Q: What does harmonic transition-state theory on rev-vdW-DF2 give for the reaction Ru(C2H5)Cp(CO)2* → RuCp(CO)2* + C2H5* on Ru(0001) precovered with 1.3 (Cp) per nm² (1.59 nm² cell) (remark: this method missed its lab check on clean surfaces' barriers; may be too fast, as any rise to the separated fragments isn't counted)?
A: The base-10 logarithm of the forward reaction rate constant in s⁻¹ at 200 °C is 8.9, the base-10 logarithm of the forward reaction rate constant in s⁻¹ at 300 °C is 9.6, the base-10 logarithm of the forward reaction rate constant in s⁻¹ at 400 °C is 10.0 and the log10 of the probability of reaction per impinging gas molecule at 300 °C, provided the layer does not block it is 0.0.

Task: estimate the harmonic transition-state theory on RPBE//rev-vdW-DF2 result for the reaction MoCp2Cl2* → MoCpCl2* + (Cp)* on Mo(110) (remark: the path may rise further; it probably has a faster way to split; only an estimate, as no saddle converged; further bonds break past the saddle).
Answer: base-10 logarithm of the forward reaction rate constant in s⁻¹ at 200 °C 11.7, base-10 logarithm of the forward reaction rate constant in s⁻¹ at 300 °C 11.9, base-10 logarithm of the forward reaction rate constant in s⁻¹ at 400 °C 12.0, log10 of the reverse reaction rate per site in s⁻¹ at unit coverages and 300 °C -12.1 and reactive sticking coefficient at 300 °C (log10) 0.0